Simulation summary

finite-field PBEsol run on α-cristobalite SiO₂(101) surface with 4.9 single silanol groups per nm², those unreacted O-H bonds that were held in place (5 per cell) around the step O-SiMe3* + GaMe3 → O-GaMe2* + SiMe4 (earlier: SiMe3(NMe2) binds at O-H and loses NMe2 as HNMe2), in-plane cell area of 1.6 nm² (remark: not checked against measurements; each bond is taken as a local mode) finished: summed infrared intensity of their stretches (before the step, field normal to the surface) = 32 km/mol